DFT results

Task: estimate the HSE06 result for N on Si's site near the interface of nitrided SiO2 on Si(001) (2.6 Å into the Si from interface 1) (remark: one site in one model; one charge is only metastable; includes a wider rearrangement of the stack; this method missed its lab check).
Answer: ε(-1/-2) − E$_{VBM}$, Si 1.23 eV

Q: What does HISS give for H_i close to the Si(001)–HfSiO$_{4}$ boundary (0.1 Å into the Si from interface 2, the lower (001) face of Si against HfSiO4, bonded to 1 O at charge +1, bonded to 1 Si at charge -1) (remark: one site in one model; its rebonding leaves an atom further out short of a bond; the same calculation in HSE06 missed its lab check)?
A: The ε(+1/-1) − E$_{VBM}$, Si is 0.99 eV.